Calculated properties

[RPBE//rev-vdW-DF2] *AlH2 → *AlH + *H on theta-CuAl2(001) (Al-terminated) (remark: this method puts whole depositions too far uphill): reaction energy (each species adsorbed separately) = 0.12 eV
[transition-state theory on HSE06-D3(BJ)//r2SCAN+rVV10] OH-terminated amorphous Al2O3 (7.2 OH nm⁻²), reaction O-[C3H9Si]* + HfCl4 → O-HfCl3* + [C3H9Si]Cl at a full inhibitor layer of (dimethylamino)trimethylsilane (bound by SiMe3(NMe2) + H* → SiC3H9* + C2H7N; 2.7 per nm²), less one molecule per cell,, 10 Pa gas pressure, 1.11 nm² cell (remark: not checked against measurements; one patch of a glass that a learned potential made; the slab has a lower form; with estimated vibrations): log10 of the net rate per site in s⁻¹, ignoring competing reactions (150 °C) = -9.5, log10 of the net rate per site in s⁻¹, ignoring competing reactions (250 °C) = -5.2, log10 of the net rate per site in s⁻¹, ignoring competing reactions (350 °C) = -2.2
[r2SCAN meta-GGA] substitutional F on the O site in amorphous In-Ga-O (In:Ga = 1:1), q = +1, fluoride, d(F–In) = 2.13 Å, 2.18 Å, 2.31 Å (remark: a learned potential made the glass): highest harmonic wavenumber of the defect's atoms, with the host held = 408 cm-1, Bader charge of that F = -0.79 e
[LDA on r2SCAN geometries] GeO2 [P42/mnm], slip by [10-1] on (101), between atomic planes 0.74 Å apart (remark: not checked against measurements): unstable stacking fault energy (relaxed only along the normal) = 4201 mJ/m²
[HSE06 on r2SCAN geometries] amorphous InGaZnO4 cooled from the melt at 270 K/ps, Zn atom (neighbours O at 1.89, 2.01, 2.01 and 2.14 Å; nearest metal Zn at 2.72 Å; 2.88 Å from the defect) at interstitial H (charge +1; as a hydroxyl; nearest metals In at 2.6 Å, In at 2.7 Å, In at 2.8 Å, Ga at 2.8 Å and Zn at 2.9 Å) (remark: such values missed their lab check; a learned potential made the glass; includes a lasting rearrangement of the glass): quadrupole coupling C_Q of ⁶⁷Zn = -25.2 MHz, field-gradient asymmetry η = 0.76
[HSE06-D3(BJ)//r2SCAN+rVV10] OH-terminated amorphous Ta2O5 (4.7 OH nm⁻²), reaction C2H3O2* + H2 → AcOH + H* at a full inhibitor layer of acetic acid (bound by AcOH + OH* → C2H3O2* + H2O; 3.9 per nm²), cell footprint 1.27 nm² (remark: r2SCAN+rVV10 missed its lab check on layers' densities and losses; one patch of a glass that a learned potential made; the reference surface relaxed to a lower form; the slab has a lower form): activation barrier (from the adsorbed state) = 0.83 eV, transition-state energy (relative to the separated reactants) = 0.72 eV, reaction energy (from the separated reactants to the adsorbed products) = 0.69 eV, reaction energy (from the separated reactants to the separated products) = 1.74 eV, desorption energy of the gaseous product = 1.05 eV
[RPBE//r2SCAN+rVV10] Si(111), with one Br on each top Si atom, etch step (*Si)3SiBr + Br(g) → (*Si)2SiBr2 + *Si• (Br• breaking the Si-Si back bond), 1.15 nm² cell (remark: r2SCAN+rVV10 missed its lab check on barriers; a higher saddle may lie on the way; a ligand bridges two atoms, which the equation doesn't show; a lower path may exist; its electronic state is in doubt; other bonds change too; semilocal DFT tends to lower or remove radicals' barriers; the product isn't quite the equation's; the saddle covers only part of the step): reverse barrier = 0.45 eV
[r2SCAN-D4/SMD//B3LYP-D4 with no outer waters] the aqueous conversion of [Mn(OH)4(H2O)2]⁻ (octahedral, quintet) to [Mn(OH)4(H2O)]⁻ (square pyramidal, quintet), balanced by liquid water (remark: not checked against measurements; a structure keeps a stray imaginary mode): standard Gibbs energy change at 25 °C = -10.7 kJ/mol
[B2GP-PLYP-D3(BJ)//ωB97X-D3(BJ)] gas-phase reaction e + Ge(OAc)2 → Ge(OAc) + OAc⁺ + 2e with rearrangement of the cation (remark: not checked against measurements): thermochemical threshold energy at 0 K = 11.78 eV
[one-shot HSE06 on r2SCAN+rVV10 orbitals and geometries] unsupported (001) nanosheet comprising 6 cationic layers of m-HfO2 (P21/c), replacement of 3 O by 2 N at an areal density of 1 per 26 Å² on each face (remark: this method missed its lab check; the k-mesh can miss a band edge): ionisation energy (from the bulk band edge, mean of both faces) = 8.83 eV
[a collision-limit estimate on ωB97M(2)//PBE0-D3(BJ)] gas-phase reaction GaEt3(OH2) → GaEt3 + H2O (remark: not checked against measurements): log10 of an upper bound on the high-pressure rate constant in s⁻¹ (200 °C) = 12.7
[PBE0-D3(BJ) on r2SCAN+rVV10 geometries] a-Si3N4, reaction Si-N + NH3 → Si-NH2 + H-N of one molecule with one Si-N bond, for one representative 1.74 Å Si–N bond, attacked Si coordinated by 4 N, leaving N by 3 Si, at 109° and 130° to the breaking bond (remark: a learned potential made the glass; the attacked bond doesn't fully break): calculated gap of the cell at Γ (in the product) = 4.94 eV
[DFT-LDA] polar o-Hf0.5Zr0.5O2 with 6.25% of the cations replaced by Ga and 1.56% of the O sites left vacant as compensation, (001)-oriented film at -3% biaxial strain, single Hf15Zr15Ga2O63 special quasirandom structure, lowest unconstrained polarization-switching path found for 32 formula units (remark: not checked against measurements; the path passes a structure below both polar states): switching barrier = 28.0 meV per formula unit
[ωB97X-D3(BJ)] first-order saddle point on the gas-phase addition pathway from MoO2I2 + N2H4 to MoO(NH2NH)(OH)I2, singlet pathway: H-N distance (breaking bond) = 1.31 Å, H-N Mayer bond order (breaking bond) = 0.38, Mo-N distance (forming bond) = 2.15 Å, Mo-N Mayer bond order (forming bond) = 0.99, H-O distance (forming bond) = 1.19 Å, H-O Mayer bond order (forming bond) = 0.53
[RPBE//rev-vdW-DF2] CF2O* dissociation to CFO* + F* at the (0001) surface of cobalt: energy of the transition state relative to the gas-phase reactant = 0.54 eV
[CCSD(T)//PBE0-D3(BJ)] gas-phase reaction ZnH(vinyl) → ZnH2 + C2H2 (remark: not checked against measurements): activation enthalpy at 298 K (one step) = 228.2 kJ/mol
[r2SCAN meta-GGA] boron nitride (BN) [F-43m], H at an interstitial site, charge -1, C3v symmetry, local vibrational mode: the highest of 2, mainly a stretch of B-H: share of the mode's kinetic energy (on the defect's H) = 0.96, share of the mode's kinetic energy (on a B 1.18 Å from the defect's H) = 0.03, angle of the motion from a ⟨111⟩ direction (for the defect's H) = 0 degrees
[PW6B95-D3(BJ)//ωB97X-D3(BJ)] an intermediate of the gas-phase ligand exchange WH2Cp2 + AlH3 → WH3Cp + AlH2Cp, singlet, with both the old and the new bonds (remark: not checked against measurements; strong spin-orbit coupling is left out): enthalpy at 298 K relative to the separated reactants = -10.8 kJ/mol
[HSE06 on r2SCAN geometries] amorphous multicomponent oxide with In, Ga and Zn cations in a mole ratio of 1:1:4, Zn atom (bonded to 5 O; to 4 O without the defect; 3.02 Å from the defect) at an O vacancy (charge 0; the missing O was bonded to 4 Zn; nearest metals Zn at 1.7 Å, Zn at 1.9 Å, Zn at 1.9 Å, Zn at 3.0 Å and In at 3.4 Å) (remark: such values missed their lab check; a learned potential made the glass): quadrupole coupling C_Q of ⁶⁷Zn = 38.9 MHz
[PBEsol + Landauer transport] O solutes at the asymmetric Σ75 52.2° (3 -4 0)/(2 -11 10) interface in fcc Ir, lowest-energy solute arrangement identified, 3.61 per nm² (remark: the same calculation in r2SCAN missed its lab check on pure metals' clean boundaries; the solute changed the boundary's structure): specific resistance added to the clean boundary's = 0.083 fΩ m², specific resistance = 0.655 fΩ m², mean electron reflection probability (incident from the (3 -4 0) grain) = 57.6 %, mean electron reflection probability (incident from the (2 -11 10) grain) = 56.9 %, Landauer conductance per area = 0.8738 ×10¹⁵ S/m²
[HSE06 ΔSCF on r2SCAN geometries] amorphous multicomponent oxide with In, Ga and Zn cations in a mole ratio of 5:1:3, O atom (neighbours Ga at 1.89 Å (which has 5 O), In at 2.11 Å (4 O), In at 2.42 Å (6 O), In at 2.61 Å (6 O); 2.82 Å from the defect) at an O vacancy holding one H (charge -1; as H on metal; the missing O was bonded to 2 In, 1 Ga and 1 Zn; nearest metals In at 1.8 Å, In at 1.9 Å, In at 2.7 Å, In at 3.3 Å and Ga at 3.6 Å) (remark: not checked against measurements; a learned potential made the glass; it may ionize in a larger cell; metals trap two of the electrons, and in HSE06 such forms are almost never as stable as charge +1; without the cell's charged background, about 0.2 eV higher per unit of positive charge): core-level O 1s binding-energy shift (relative to its element's mean in the defect-free film) = -1.12 eV
[rev-vdW-DF2] surface reaction SiHCl(a) → SiH(a) + Cl(a) on the Si termination of hexagonal MoSi2(10-11) (remark: not checked against measurements): reaction energy (each species adsorbed separately) = -0.51 eV
[r2SCAN with HSE06 band edges] alpha-quartz SiO2 [P3221], Cr on Si's site (remark: less sure for a partly filled d or f shell; the host's gap may be too narrow; this method missed its lab check): transition level above valence band (+1/0) = 2.13 eV, transition level below conduction band (+1/0) = 5.67 eV, transition level above valence band (0/-1) = 5.09 eV, transition level below conduction band (0/-1) = 2.70 eV
[DFT (PBEsol)] Al substituting for Ru at the asymmetric 35.4° grain boundary (1 -4 1)/(-11 -4 5) (Σ27) in CsCl-type RuAl, lowest arrangement found, 1.77 antisite atoms per nm² (remark: not checked against measurements): segregation energy from a substitutional site in bulk RuAl (negative if bound) (mean per antisite atom) = -1.23 eV
[ωB97M-V/C-PCM//B3LYP-D4 with no outer waters] the aqueous equilibrium [Cd(H2O)7]²⁺ + C3H4N2 ⇌ [Cd(C3H4N2)(H2O)5]²⁺ + 2 H2O, ligand, in any protonation state: pyrazole (remark: the same calculation in ωB97M-V/SMD missed its lab check): log10 of the binding constant at 25 °C = 3.4
[r2SCAN-D4/SMD//B3LYP-D4 with 12 explicit outer waters] aqueous half-reaction [VOF2(OH)(H2O)2] + H⁺ + e⁻ ⇌ [VOF2(H2O)3] (remark: the method's mean absolute error on like measurements is 0.30 V; a species may have a lower form): standard reduction potential vs SHE = 0.61 V
[r2SCAN meta-GGA] amorphous In-Ga-Zn oxide (In:Ga:Zn = 1:4:1), O atom (bonded to 2 In and 2 Ga; to 1 In and 2 Ga without the defect; 3.28 Å from the defect) at an O vacancy holding one H (charge -1; as H on metal; the missing O was bonded to 3 Ga; nearest metals Ga at 1.8 Å, Ga at 2.0 Å, Ga at 2.3 Å, In at 2.8 Å and Ga at 2.9 Å) (remark: not checked against measurements; a learned potential made the glass; metals trap two of the electrons, and in HSE06 such forms are almost never as stable as charge +1; includes a lasting rearrangement of the glass; without the cell's charged background, about 0.2 eV higher per unit of positive charge; with the core hole its sign may differ): initial-state O 1s binding-energy shift (relative to its element's mean in the defect-free film) = 0.85 eV, initial-state O 1s binding-energy shift (relative to the same atom without the defect) = 0.38 eV
[r2SCAN+rVV10] perovskite-type SrGeO3, stress-free, space group Pm-3m (remark: not checked against measurements; its symmetry isn't settled): share of O in the valence band edge = 0.99, share of Ge in the conduction band edge = 0.76, share of O in the conduction band edge = 0.24
[harmonic transition-state theory on RPBE//rev-vdW-DF2] Ta(C2H4)F4* → TaF4* + C2H4* on Al-terminated Al3Ta(110): log10 of the forward rate constant in s⁻¹ (200 °C) = 5.4, log10 of the forward rate constant in s⁻¹ (300 °C) = 6.9, log10 of the forward rate constant in s⁻¹ (400 °C) = 8.0, log10 of the backward rate constant in s⁻¹ (300 °C, per site at unit coverages) = 8.6
[rev-vdW-DF2 on r2SCAN+rVV10 geometries] amorphous SiOCN with 11 at.% H (Si40O40N18C10H14 model), reaction Si-C + HF → Si-F + H-C of one molecule with one Si-C bond, avg. over 3 typical bond sites (remark: the same calculation in r2SCAN+rVV10 missed its lab check on reaction energies; the glass is a bond-switching model): reaction energy (from the free gas and the empty glass, negative if favourable) = -0.45 eV
[LAK on r2SCAN geometries] amorphous multicomponent oxide with In, Ga and Zn cations in a mole ratio of 1:3:6, In atom (with a share of the trapped electrons; neighbours O at 2.09, 2.29, 2.37 and 2.52 Å; nearest metal Zn at 2.97 Å; 1.81 Å from the defect) at an O vacancy (charge 0; the missing O was bonded to 2 In, 1 Ga and 1 Zn; nearest metals Zn at 1.8 Å, In at 1.8 Å, Ga at 2.3 Å, In at 2.6 Å and Zn at 3.3 Å) (remark: such values missed their lab check, which had only other elements; a learned potential made the glass; it may ionize in a larger cell): quadrupole coupling C_Q of ¹¹⁵In = -344 MHz, field-gradient asymmetry η = 0.38
[ωB97M-V/SMD//B3LYP-D4] the aqueous cleavage of the W-O bond of WO2(OH)-OWO2OH (a cluster model of WO3) by OH⁻, 1 further explicit water, etchant at 1 mol/L, hydrolysis (remark: this method missed its lab check; includes the metal's uptake of water; the metal may hold too few waters; with so few waters the separated reactants lie too high, so the etchant seems too reactive; forms with a further bridge, which can be much lower, were left out): Gibbs energy of the reactant complex relative to the separated reactants (25 °C) = -105.2 kJ/mol, Gibbs energy of the transition state relative to the separated reactants (W-O breaks, 25 °C) = -99.6 kJ/mol, Gibbs energy of the product complex relative to the separated reactants (25 °C) = -105.1 kJ/mol